Calculated properties

Task: estimate the HISS result for YIn3AlN5 [R3m].
Answer: electron effective mass 0.20 m_e

Task: estimate the WC result for TaTi2 [Fd-3m].
Answer: magnetic moment per atom 0.52 μ_B/atom

Task: estimate the PBEsol result for RbBrF6 [R-3m] (on the lattice of CsBrF6) (remark: doubtful).
Answer: mean Rb-site bond distance (CN = 12) 3.260 Å

Q: What does PBEsol give for NbMo3Se5Te3 [P3m1] (remark: doubtful: it includes the strain energy of another functional's geometry)?
A: The formation energy is -0.50 eV per atom.

Q: What does WC give for SrAuBi [P4/nmm] (remark: doubtful: it includes the strain energy of another functional's geometry)?
A: The formation energy is -0.65 eV per atom.

Task: estimate the LAK result for MgMnPt2N [P4/mmm] (remark: not the ground state).
Answer: magnetic moment per atom 0.76 μ_B/atom

Task: estimate the LAK result for La5As4Sb [I4/mmm].
Answer: density of states N(E) averaged over approximately EF ± 0.2 eV 0.044 states/eV per atom

Q: What does MACE-MPA-0 (machine-learned potential) give for IrMn [P4/mmm] (sheared by +2.4% between the [110] and [001] axes)?
A: The elastic strain energy is 3.983 meV per atom and the stress in shear is 3.889 GPa.